DFT results

Calculations on the ScVC₂(112̄0) surface (R3̄m, no. 166) (4.6 Å thick layer) with RPBE yield a work function of 3.79 eV.
With DFT-PBEsol, we obtain for the (11-20) surface of GaAlN2 (P3m1) (7.9 Å film) an electron affinity of 3.61 eV.